DFT results

Crystal & Symmetry & Method & Result \\
\hline
monoclinic C3H7N4Cl & C2/c & r²SCAN+rVV10 & electrons per atom (filled shells, Cl 3p) 5.7; band centre from the valence band top (filled shells, Cl 3p) -0.61 eV \\
orthorhombic In6Co5 & Immm & r2SCAN & shear modulus 59.3 GPa; Young's modulus 148 GPa; Poisson ratio 0.25; density 9.05 g/cm³; hydrostatic bulk modulus 98.9 GPa; universal anisotropy index 0.20 \\
Ag2PdF8 & C2/m & r2SCAN & nearest neighbours (Pd–F) 1.92 Å; nearest neighbours (Ag–F) 2.03 Å \\
orthorhombic Sn2Mg3CuS8 & Imm2 & r2SCAN & elastic constant (C11) 93.7 GPa; elastic constant (C12) 46.9 GPa; elastic constant (C13) 53.6 GPa; elastic constant (C22) 118 GPa; elastic constant (C23) 63.9 GPa; elastic constant (C33) 90.6 GPa \\
monoclinic CuCaRbCl4 & P2_1/m & r²SCAN+rVV10 & energy above hull 38 meV/atom; cohesive energy 3.81 eV/atom; density 3.10 g/cm³ \\
triclinic C8H10Cu2I3NO2 & P-1 & r2SCAN & r2SCAN gap without the coupling 0.29 eV \\
orthorhombic Al9Rh3Y2 & Cmcm & r2SCAN & states at the Fermi level 0.33 per eV per atom \\
orthorhombic PdY2Si3 & Fmmm & r2SCAN & energy of formation -0.97 eV per atom \\